Relaxed structures from a DFT study of Ga on As's site near the interface of Al2O3 on cation-terminated In0.5Ga0.5As(001)

They can include metastable forms and reference structures, such as a clean host or a free molecule. Learned potentials proposed many of the starting structures, and made any amorphous part.

A periodic cell (Al58As47Ga29H2In28O98, charge +2), relaxed in HSE06:
262
Lattice="11.849 0 0 0 11.7451 0 0.4268 0.5867 31.418" pbc="T T T"
In 6.622 5.821 0.043
In 0.587 0.208 0.122
O 7.993 10.794 0.196
In 11.501 6.82 0.28
Ga 3.016 3.298 0.48
Ga 9.084 9.393 0.91
Ga 3.159 9.386 0.973
Ga 7.189 0.496 1.189
As 10.381 4.779 1.589
As 4.574 4.859 1.604
As 1.676 7.63 1.823
As 7.585 7.605 1.78
As 1.791 1.709 1.893
As 4.785 10.913 1.892
As 10.653 10.87 1.956
Ga 8.869 0.303 3.214
In 0.073 3.194 3.15
Ga 8.947 6.149 3.203
Ga 3.088 6.15 3.243
In 5.964 9.084 3.319
Ga 3.171 0.284 3.365
In 5.773 3.458 3.417
In 0.155 9.157 3.376
As 10.26 1.805 4.641
As 1.712 4.633 4.639
As 7.667 4.654 4.696
As 4.386 7.613 4.747
As 10.379 7.57 4.68
As 7.69 10.464 4.728
As 4.478 1.748 4.832
As 1.782 10.579 4.805
In 11.907 0.32 6.119
In 6.127 0.216 6.213
Ga 3.045 3.226 6.226
Ga 9.016 3.206 6.226
In 0.152 6.127 6.154
In 6.032 6.148 6.18
Ga 9.026 9.024 6.201
Ga 3.077 9.088 6.268
As 1.666 1.742 7.636
As 4.439 4.683 7.646
As 10.39 4.682 7.641
As 10.376 10.546 7.614
As 7.651 1.743 7.676
As 1.695 7.606 7.665
As 7.631 7.597 7.655
As 4.472 10.552 7.674
Ga 3.063 0.275 9.102
Ga 9.022 0.253 9.12
In 6.029 3.21 9.13
In 11.951 3.203 9.147
Ga 3.076 6.144 9.116
Ga 9.009 6.133 9.11
In 11.939 9.085 9.12
In 6.037 9.066 9.151
As 4.426 1.74 10.568
As 10.375 1.711 10.6
As 1.692 4.706 10.573
As 7.638 4.689 10.573
As 4.45 7.57 10.593
As 10.368 7.588 10.582
As 7.648 10.537 10.58
As 1.684 10.558 10.561
In 6.069 0.3 12.027
Ga 3.055 3.23 12.009
Ga 9.007 3.22 12.029
Ga 3.028 9.044 11.984
Ga 8.985 9.037 12.042
In 11.964 0.251 12.098
In 6.07 6.14 12.098
In 11.964 6.149 12.095
As 4.424 10.51 13.36
As 1.677 1.823 13.493
As 7.636 1.807 13.497
As 10.381 4.646 13.541
As 4.437 4.653 13.496
As 10.337 10.483 13.504
As 7.67 7.591 13.587
As 1.683 7.65 13.557
Ga 3.1 12.019 14.753
Ga 9.003 0.286 14.888
Ga 3.073 6.124 14.936
In 6 9.139 14.901
In 5.984 3.192 15.016
In 11.946 3.227 15.097
Ga 9.041 6.066 15.065
In 11.824 8.995 15.069
As 1.629 10.699 16.202
As 4.516 1.479 16.343
As 7.474 10.758 16.309
As 4.515 7.563 16.381
As 10.379 1.597 16.476
As 7.661 4.545 16.521
As 1.777 4.713 16.486
As 10.405 7.434 16.678
Ga 2.914 9.052 17.415
Ga 8.766 9.093 17.491
Ga 3.074 2.919 17.631
In 6.429 6.436 17.787
In 0.44 0.506 17.966
Ga 8.888 2.826 17.993
O 1.541 8.006 18.162
In 6.107 0.393 18.264
In 0.515 6.192 18.298
O 7.384 8.152 18.385
O 1.621 2.132 18.585
O 7.859 1.503 18.92
O 4.343 3.349 18.947
H 9.66 3.695 19.029
O 2.838 10.028 19.089
O 8.767 10.142 19.115
O 3.363 6.024 19.526
O 4.378 0.713 19.602
Al 1.382 8.992 19.592
Al 7.231 9.293 19.742
O 5.749 10.258 19.672
O 0.715 4.622 19.768
Al 4.582 4.854 19.792
O 6.077 5.835 19.785
O 11.534 9.341 19.852
O 11.679 11.759 19.89
Al 1.166 2.962 20.071
Al 10.214 10.624 20.098
Al 4.067 10.801 20.134
O 11.834 6.97 20.476
Al 4.395 2.272 20.55
Al 8.069 1.49 20.728
O 6.314 2.235 20.899
O 11.51 2.488 20.884
Al 3.108 6.823 21.003
O 2.308 8.345 20.955
O 9.625 0.487 21.089
O 2.622 2.941 21.074
Al 0.48 5.518 21.245
O 7.216 8.214 21.191
Al 6.227 6.713 21.345
Al 11.046 8.345 21.338
O 4.771 4.043 21.381
O 9.626 9.554 21.415
Al 11.483 0.787 21.549
O 8.616 3.102 21.506
O 3.215 10.662 21.799
Al 6.77 3.714 21.893
O 7.404 11.971 21.914
Al 10.335 3.279 21.983
O 2.145 5.67 22.016
O 4.577 6.903 21.981
O 4.335 1.259 22.16
O 10.985 4.918 22.241
O 1.264 0.947 22.393
Al 3.109 4.074 22.42
O 6.963 5.453 22.363
Al 6.029 1.154 22.536
O 9.919 7.395 22.459
Al 8.522 8.555 22.475
O 0.375 9.038 22.531
Al 2.196 9.277 22.468
Al 9.044 11.484 22.771
Al 2.908 12.165 22.785
O 10.927 11.447 22.988
O 11.014 2.428 23.378
O 6.581 2.738 23.352
Al 10.275 6.03 23.477
O 1.64 3.741 23.582
O 2.959 8.124 23.61
O 4.174 4.721 23.736
O 8.583 9.967 23.654
Al 1.002 2.085 23.777
Al 3.858 6.556 23.76
O 7.663 7.679 23.835
Al 11.832 10.215 23.806
O 8.915 1.118 23.97
Al 7.26 5.995 24.061
O 1.799 10.308 24.085
O 6.185 0.511 24.293
O 8.963 5.181 24.28
O 2.834 1.27 24.362
O 11.738 6.373 24.445
Al 7.411 1.772 24.534
Al 1.191 5.133 24.629
O 5.339 6.809 24.689
Al 10.326 1.717 24.983
Al 2.409 8.941 25.073
Al 8.224 8.931 25.071
O 2.607 6.024 25.168
O 11.018 9.563 25.234
O 12.124 1.484 25.272
Al 5.066 4.578 25.255
O 6.812 4.779 25.287
O 6.377 9.526 25.325
O 9.485 7.562 25.6
Al 8.556 4.151 25.741
Al 11.394 7.757 25.709
Al 6.121 11.215 25.673
Al 5.412 8.158 25.832
Al 3.742 1.406 25.855
O 10.26 3.392 25.948
O 7.906 2.496 26.014
O 4.608 2.997 26.084
O 1.085 4.348 26.233
O 1.236 8.336 26.218
O 3.736 8.723 26.213
O 9.766 0.524 26.353
O 4.631 11.725 26.478
O 8.599 9.7 26.677
Al 10.293 10.521 26.672
Al 0.791 1.037 26.845
Al 2.591 5.261 26.875
O 4.48 5.379 26.852
Al 11.565 3.682 27.124
O 11.12 6.527 27.087
Al 9.36 6.656 27.097
O 6.528 7.506 27.095
O 12.137 11.172 27.074
O 6.989 11.921 27.069
O 2.481 1.405 27.152
O 8.65 5.051 27.32
Al 8.357 1.281 27.389
Al 2.595 8.139 27.589
Al 4.694 3.711 27.806
O 11.643 2.075 27.909
O 1.904 6.524 27.946
Al 7.631 8.885 28.012
Al 5.505 6.408 28.125
O 2.947 4.015 28.212
O 10.799 9.505 28.223
Al 5.546 11.516 28.209
O 5.967 9.714 28.364
Al 12.119 6.246 28.474
O 8.843 7.527 28.483
O 4.13 7.59 28.464
O 7.832 2.628 28.626
O 6.041 4.731 28.599
Al 12.232 10.397 28.613
O 4.848 2.186 28.704
Al 7.779 4.35 28.712
O 12.051 4.489 28.733
Al 3.222 1.477 28.779
O 1.931 9.475 28.757
O 9.255 12.275 28.894
O 3.852 11.587 29.023
Al 10.779 1.329 29.303
Al 1.734 3.812 29.514
Al 9.965 8.54 29.466
Al 5.188 8.572 29.466
O 8.407 9.615 29.507
O 6.227 7.191 29.745
O 11.4 7.195 29.71
O 6.528 11.898 29.658
O 11.906 11.744 29.764
O 1.999 2.076 29.878
Al 3.018 10.337 29.854
Al 8.145 11.281 29.876
In 6.402 2.123 30.321
O 8.353 4.862 30.365
O 10.582 2.537 30.573
O 4.214 9.326 30.667
O 2.138 4.706 30.927
H 4.613 3.053 31.098
Ga 9.872 4.071 31.14
O 10.477 8.926 31.153
O 2.296 10.894 31.327

A periodic cell (Al58As47Ga29H2In28O98, charge +1, net moment 1 μB), relaxed in HSE06:
262
Lattice="11.849 0 0 0 11.7451 0 0.4268 0.5867 31.418" pbc="T T T"
In 6.641 5.75 0.035
In 0.499 0.237 0.125
H 5.369 2.487 0.064
In 11.356 6.71 0.343
O 8.145 10.996 0.256
Ga 2.72 3.55 0.778
Ga 3.034 9.343 1.033
Ga 9.075 9.421 0.966
Ga 8.086 0.944 1.314
As 10.222 4.649 1.572
As 4.664 4.71 1.662
As 1.656 7.472 1.786
As 7.587 7.57 1.789
As 4.689 10.897 1.782
As 1.729 1.671 1.938
As 10.75 10.759 2.05
In 6.129 2.838 3.021
In 11.851 3.243 3.161
Ga 8.936 6.036 3.227
Ga 3.149 6.075 3.249
In 5.932 9.118 3.211
Ga 3.2 0.198 3.397
In 0.223 8.979 3.414
Ga 9.091 0.203 3.46
As 7.579 4.495 4.607
As 1.725 4.597 4.65
As 10.345 7.501 4.704
As 4.436 7.591 4.715
As 7.664 10.407 4.746
As 4.499 1.734 4.781
As 10.383 1.792 4.787
As 1.777 10.503 4.824
In 6.046 6.039 6.095
In 0.13 0.25 6.201
In 6.087 0.197 6.191
Ga 3.082 3.174 6.193
Ga 8.98 3.21 6.211
In 0.149 6.08 6.158
Ga 9.003 8.965 6.21
Ga 3.105 9.027 6.258
As 4.445 4.649 7.634
As 7.613 7.506 7.636
As 10.364 10.495 7.626
As 1.725 1.708 7.669
As 7.646 1.699 7.665
As 10.386 4.64 7.654
As 1.704 7.561 7.665
As 4.485 10.499 7.684
Ga 3.094 0.23 9.117
Ga 9.014 0.217 9.11
In 6.034 3.174 9.108
In 11.958 3.156 9.134
Ga 3.083 6.099 9.107
Ga 9.012 6.097 9.107
In 6.05 9.001 9.129
In 11.944 9.041 9.112
As 4.445 1.711 10.581
As 10.373 1.676 10.599
As 1.693 4.667 10.573
As 7.639 4.65 10.574
As 4.45 7.532 10.595
As 10.37 7.554 10.588
As 1.687 10.52 10.564
As 7.644 10.49 10.575
In 6.082 0.264 12.023
Ga 3.06 3.198 12.004
Ga 9.009 3.189 12.022
Ga 3.032 9.011 11.98
Ga 8.989 9.008 12.036
In 6.074 6.106 12.089
In 11.97 6.115 12.087
In 11.966 11.965 12.087
As 4.425 10.484 13.362
As 1.677 1.794 13.492
As 7.642 1.777 13.5
As 4.438 4.627 13.499
As 10.381 4.62 13.543
As 10.337 10.459 13.505
As 1.684 7.622 13.559
As 7.669 7.564 13.587
Ga 3.1 11.995 14.75
Ga 3.076 6.102 14.933
In 6.003 9.115 14.896
Ga 9.008 12.008 14.889
In 5.989 3.167 15.008
In 11.948 3.201 15.09
Ga 9.04 6.044 15.058
In 11.826 8.974 15.062
As 1.623 10.686 16.205
As 4.509 1.467 16.346
As 7.47 10.742 16.309
As 4.512 7.549 16.386
As 10.376 1.583 16.482
As 7.656 4.53 16.523
As 1.775 4.697 16.482
As 10.398 7.423 16.677
Ga 2.911 9.043 17.415
Ga 8.764 9.086 17.495
Ga 3.075 2.914 17.633
In 6.431 6.43 17.786
In 0.44 0.503 17.967
Ga 8.882 2.821 17.991
O 1.537 7.997 18.166
In 6.102 0.39 18.257
In 0.501 6.187 18.273
O 7.385 8.145 18.396
O 1.62 2.132 18.593
O 7.846 1.505 18.927
O 4.342 3.354 18.952
H 9.658 3.682 19.03
O 2.829 10.028 19.089
O 8.759 10.146 19.119
O 3.368 6.034 19.527
O 4.374 0.719 19.61
Al 1.367 8.988 19.589
Al 7.224 9.296 19.741
O 5.74 10.258 19.671
O 0.708 4.635 19.765
Al 4.583 4.861 19.792
O 6.08 5.838 19.791
O 11.521 9.353 19.846
O 11.67 11.77 19.897
Al 1.163 2.975 20.07
Al 10.203 10.638 20.1
Al 4.057 10.806 20.131
O 11.826 6.99 20.479
Al 4.391 2.279 20.555
Al 8.055 1.505 20.733
O 6.306 2.25 20.909
O 11.505 2.504 20.884
Al 3.106 6.837 21
O 2.3 8.355 20.955
O 9.613 0.505 21.092
O 2.62 2.959 21.073
Al 0.473 5.537 21.239
O 7.211 8.229 21.199
Al 6.223 6.727 21.347
Al 11.035 8.361 21.339
O 4.768 4.058 21.386
O 9.62 9.574 21.423
Al 11.475 0.803 21.548
O 8.606 3.121 21.506
O 3.207 10.677 21.795
Al 6.76 3.734 21.896
O 7.394 11.991 21.931
Al 10.326 3.299 21.977
O 2.138 5.687 22.01
O 4.573 6.922 21.979
O 4.329 1.271 22.171
O 10.977 4.938 22.236
O 1.261 0.967 22.391
Al 3.106 4.095 22.418
O 6.957 5.473 22.372
O 9.908 7.413 22.46
Al 8.515 8.579 22.486
O 0.367 9.06 22.526
Al 2.187 9.295 22.462
Al 6.021 1.174 22.554
Al 2.901 0.428 22.796
Al 9.037 11.508 22.781
O 10.921 11.47 22.99
O 11.005 2.458 23.375
O 6.574 2.762 23.358
Al 10.267 6.047 23.476
O 1.637 3.762 23.572
O 2.958 8.152 23.603
O 4.167 4.749 23.735
O 8.576 9.991 23.664
Al 0.992 2.112 23.764
Al 3.854 6.584 23.763
O 7.657 7.706 23.846
Al 11.825 10.235 23.805
O 8.91 1.149 23.973
Al 7.251 6.022 24.071
O 1.794 10.332 24.076
O 6.184 0.545 24.324
O 8.955 5.206 24.285
O 2.84 1.276 24.373
O 11.725 6.397 24.443
Al 7.41 1.807 24.545
Al 1.186 5.162 24.614
O 5.339 6.838 24.687
Al 10.323 1.747 24.984
Al 2.406 8.964 25.068
Al 8.217 8.958 25.091
O 12.121 1.495 25.249
O 2.594 6.063 25.152
O 11.003 9.579 25.225
Al 5.057 4.605 25.255
O 6.804 4.801 25.292
O 6.373 9.56 25.341
O 9.467 7.595 25.621
Al 11.385 7.78 25.717
Al 6.127 11.247 25.706
Al 8.555 4.188 25.758
Al 5.414 8.184 25.839
Al 3.75 1.419 25.865
O 7.909 2.522 26.029
O 10.257 3.418 25.954
O 4.593 3.024 26.079
O 1.082 4.376 26.209
O 1.229 8.368 26.207
O 3.735 8.751 26.204
O 9.766 0.546 26.349
O 4.64 11.748 26.514
O 8.592 9.741 26.692
Al 10.294 10.54 26.673
Al 0.799 1.042 26.814
O 4.455 5.415 26.836
Al 2.563 5.306 26.873
O 12.138 11.178 27.035
Al 11.576 3.712 27.122
O 11.109 6.568 27.1
Al 9.35 6.711 27.133
O 6.529 7.547 27.103
O 6.993 11.947 27.115
O 2.482 1.403 27.153
O 8.644 5.099 27.331
Al 8.379 1.301 27.394
Al 2.604 8.172 27.592
Al 4.644 3.766 27.787
O 11.677 2.093 27.868
O 1.887 6.571 27.938
Al 5.51 6.442 28.132
Al 7.642 8.953 28.063
O 2.913 4.068 28.214
O 10.801 9.527 28.216
Al 5.565 11.52 28.265
O 5.978 9.743 28.445
Al 12.105 6.282 28.495
O 4.135 7.618 28.455
O 8.833 7.592 28.519
O 7.822 2.673 28.625
O 6.026 4.746 28.562
Al 0.41 10.394 28.575
O 4.785 2.242 28.686
Al 7.782 4.413 28.735
O 12.059 4.522 28.701
O 1.965 9.512 28.729
Al 3.194 1.475 28.786
O 9.285 0.608 28.899
O 3.878 11.614 29.074
Al 10.86 1.335 29.279
Al 1.696 3.826 29.523
Al 5.169 8.572 29.516
Al 9.981 8.59 29.502
O 8.434 9.716 29.542
O 11.4 7.253 29.716
O 11.96 11.732 29.71
O 6.577 11.992 29.711
O 6.216 7.191 29.753
O 2.019 2.111 29.896
Al 3.007 10.361 29.894
Al 8.214 11.384 29.959
In 6.362 2.223 30.129
O 8.272 4.811 30.402
O 10.835 2.482 30.581
O 4.17 9.316 30.692
O 2.088 4.776 30.914
O 10.454 8.943 31.196
O 2.227 10.896 31.339
Ga 9.477 3.494 31.403

A periodic cell (Al58As47Ga29H2In28O98), relaxed in HSE06:
262
Lattice="11.849 0 0 0 11.7451 0 0.4268 0.5867 31.418" pbc="T T T"
In 0.651 0.336 0.065
In 6.481 5.854 0.123
O 8.384 10.939 0.065
In 11.336 6.668 0.374
Ga 9.141 0.937 0.474
Ga 2.949 3.451 0.523
Ga 7.459 2.747 0.631
Ga 9.103 9.39 0.93
Ga 3.059 9.393 1.01
As 10.084 4.757 1.633
As 4.455 5.001 1.712
As 4.678 11 1.725
As 1.58 7.636 1.816
As 7.581 7.66 1.819
As 1.726 1.818 1.937
As 10.652 10.891 2.06
In 6.171 3.358 2.911
In 11.862 3.449 3.051
In 5.93 9.231 3.161
Ga 3.201 0.389 3.324
Ga 9.029 6.219 3.287
Ga 3.056 6.288 3.276
In 0.24 9.151 3.471
Ga 9.352 0.115 3.811
As 4.601 1.955 4.625
As 1.7 4.738 4.662
As 7.603 4.746 4.695
As 4.417 7.772 4.737
As 10.423 2.012 4.808
As 10.352 7.716 4.784
As 7.585 10.548 4.799
As 1.807 10.706 4.828
Ga 3.145 3.32 6.103
In 6.031 6.24 6.131
In 0.162 0.428 6.229
In 6.043 0.428 6.18
Ga 8.944 3.362 6.245
In 0.148 6.218 6.174
Ga 9.001 9.137 6.278
Ga 3.103 9.197 6.264
As 4.447 4.785 7.634
As 7.64 1.836 7.699
As 1.782 1.884 7.657
As 10.38 4.784 7.677
As 1.713 7.703 7.676
As 7.605 7.674 7.689
As 4.483 10.675 7.686
As 10.383 10.666 7.659
Ga 3.089 0.371 9.128
Ga 9.016 0.356 9.139
In 0.126 3.294 9.123
In 6.022 3.316 9.121
Ga 3.08 6.221 9.107
Ga 9.007 6.231 9.132
In 6.033 9.169 9.147
In 11.946 9.163 9.122
As 4.448 1.833 10.601
As 10.394 1.806 10.607
As 1.701 4.784 10.59
As 7.64 4.768 10.597
As 4.451 7.653 10.597
As 10.376 7.675 10.61
As 1.691 10.638 10.577
As 7.651 10.618 10.602
In 6.075 0.373 12.042
Ga 3.054 3.301 12.021
Ga 9.014 3.294 12.034
Ga 3.025 9.108 11.988
In 11.958 0.321 12.098
In 6.063 6.217 12.098
In 11.965 6.214 12.101
Ga 8.984 9.113 12.055
As 4.427 10.568 13.371
As 1.678 1.879 13.509
As 7.652 1.867 13.515
As 4.439 4.72 13.513
As 10.339 10.55 13.526
As 10.386 4.708 13.563
As 7.672 7.649 13.603
As 1.687 7.705 13.576
Ga 3.094 0.319 14.76
Ga 9.002 0.34 14.912
In 5.992 9.183 14.907
In 5.984 3.243 15.015
Ga 3.067 6.17 14.954
In 11.944 3.271 15.109
Ga 9.036 6.116 15.077
In 11.816 9.037 15.074
As 1.628 10.731 16.215
As 4.523 1.516 16.343
As 7.476 10.786 16.327
As 4.517 7.602 16.397
As 10.382 1.641 16.504
As 7.661 4.577 16.536
As 1.78 4.743 16.507
As 10.406 7.471 16.693
Ga 2.903 9.074 17.422
Ga 8.757 9.111 17.507
Ga 3.072 2.932 17.638
In 6.415 6.451 17.805
In 0.425 0.511 17.984
Ga 8.878 2.854 18.018
O 1.538 8.015 18.169
In 6.103 0.407 18.264
In 0.504 6.2 18.318
O 7.384 8.158 18.402
O 1.626 2.128 18.59
O 7.863 1.509 18.93
O 4.347 3.338 18.959
H 9.63 3.731 19.061
O 2.826 10.035 19.105
O 8.757 10.147 19.138
O 3.371 6.009 19.532
O 4.378 0.698 19.601
Al 1.379 8.996 19.601
O 5.74 10.237 19.696
O 0.715 4.601 19.775
Al 4.589 4.84 19.807
O 6.082 5.822 19.8
Al 7.227 9.285 19.77
O 11.523 9.315 19.856
O 11.678 11.736 19.909
Al 1.167 2.945 20.08
Al 10.212 10.605 20.12
Al 4.068 10.788 20.148
O 11.812 6.935 20.47
Al 4.399 2.252 20.56
Al 8.061 1.464 20.739
O 6.31 2.208 20.907
O 11.504 2.465 20.874
Al 3.105 6.8 21.013
O 2.303 8.321 20.952
O 9.62 0.461 21.104
O 2.625 2.915 21.08
O 7.212 8.19 21.207
Al 0.466 5.49 21.254
Al 11.032 8.308 21.339
O 4.771 4.018 21.391
Al 6.228 6.687 21.372
O 9.617 9.517 21.422
O 8.606 3.074 21.513
Al 11.471 0.771 21.576
O 3.21 10.629 21.809
Al 6.762 3.682 21.911
O 7.394 11.931 21.91
Al 10.326 3.251 21.978
O 2.136 5.642 22.008
O 4.573 6.867 21.99
O 4.337 1.217 22.157
O 10.968 4.889 22.246
O 1.266 0.919 22.388
Al 3.101 4.053 22.427
O 6.96 5.418 22.382
O 9.915 7.355 22.467
Al 8.52 8.52 22.494
O 0.368 8.998 22.515
Al 2.185 9.241 22.477
Al 6.026 1.11 22.556
Al 9.033 11.449 22.789
Al 2.907 12.132 22.787
O 10.921 11.399 22.997
O 11.012 2.374 23.349
O 6.564 2.698 23.361
Al 10.248 5.987 23.501
O 1.628 3.715 23.568
O 2.94 8.074 23.604
O 4.169 4.68 23.747
O 8.564 9.929 23.667
Al 1.004 2.058 23.768
Al 3.853 6.516 23.787
O 7.671 7.63 23.839
Al 11.809 10.148 23.812
O 8.906 1.105 23.947
Al 7.247 5.953 24.095
O 1.776 10.247 24.091
O 6.197 0.466 24.31
O 8.949 5.127 24.312
O 2.843 1.222 24.361
Al 7.408 1.743 24.549
O 11.713 6.319 24.462
Al 1.172 5.09 24.644
O 5.353 6.78 24.678
Al 10.32 1.683 24.981
Al 2.381 8.873 25.079
Al 8.207 8.87 25.095
O 12.125 1.469 25.249
O 2.588 5.987 25.163
O 10.954 9.452 25.186
Al 5.062 4.505 25.268
O 6.801 4.732 25.311
O 6.366 9.481 25.321
O 9.442 7.481 25.655
Al 11.353 7.684 25.749
Al 6.148 11.17 25.707
Al 8.543 4.118 25.823
Al 5.414 8.111 25.847
Al 3.763 1.337 25.856
O 7.906 2.455 26.02
O 10.258 3.342 25.969
O 4.617 2.926 26.078
O 1.093 4.269 26.22
O 1.206 8.278 26.224
O 3.724 8.639 26.192
O 9.764 12.211 26.299
O 4.645 11.663 26.484
Al 10.252 10.455 26.625
O 8.565 9.656 26.684
Al 0.816 0.929 26.784
O 4.464 5.317 26.825
Al 2.588 5.184 26.877
O 12.147 11.046 26.865
O 2.489 1.319 27.127
Al 11.584 3.589 27.139
O 11.103 6.453 27.119
O 6.542 7.459 27.09
O 7.003 11.896 27.101
Al 9.34 6.589 27.173
Al 8.387 1.268 27.412
O 8.618 4.995 27.422
Al 2.628 8.023 27.58
Al 4.702 3.65 27.812
O 11.692 1.957 27.868
O 1.886 6.439 27.934
Al 5.537 6.357 28.143
Al 7.619 8.833 28.064
O 10.805 9.402 28.124
O 2.955 3.95 28.209
Al 5.556 11.483 28.254
O 4.143 7.501 28.442
O 5.946 9.673 28.378
Al 0.484 10.183 28.36
Al 12.103 6.173 28.519
O 8.842 7.495 28.537
O 7.931 2.572 28.641
O 6.024 4.668 28.568
O 4.844 2.095 28.674
O 12.057 4.403 28.713
O 2.016 9.355 28.672
Al 3.208 1.415 28.761
O 9.358 12.179 28.815
Al 7.751 4.269 28.882
O 3.842 11.536 29.043
Al 10.995 0.988 29.197
Al 1.739 3.797 29.524
Al 5.124 8.542 29.477
Al 10 8.521 29.482
O 8.428 9.602 29.51
O 12.219 11.495 29.495
O 6.225 7.204 29.733
O 11.425 7.194 29.72
O 6.572 11.851 29.699
O 2.025 2.067 29.858
Al 2.925 10.318 29.866
Al 8.218 11.277 29.854
In 6.254 2.032 30.417
O 7.935 4.771 30.625
O 4.117 9.281 30.664
O 11.045 1.738 30.774
O 2.04 4.76 30.908
H 4.428 3.181 31.067
O 10.49 8.926 31.171
O 2.23 10.914 31.34
